Computed values

Al5SiTe4 [I4/m, No. 87] was studied in PET-OMat-S (machine-learned potential) (remark: without LO-TO splitting), where its maximum zone-center phonon frequency (no LO-TO splitting) equals 334 cm-1.

Within SCAN+rVV10, Cd7Se6Te [R3m, No. 160] (remark: doubtful: it includes the strain energy of another functional's geometry) is found to have a formation energy from the elements of -0.62 eV per atom.

Sn4S5Se2Te [P3m1] (-2.25% uniaxial strain along [11-20], other dimensions held) was studied in HSE06+D3(BJ), where its calculated E_g equals 0.00 eV.

Within WC, Lu6PdIn2 [P-62m, No. 189] (with the lattice vectors of Y6PdIn2) is found to have an average DOS within approximately ±0.2 eV of the Fermi level of 1.284 states/eV per atom.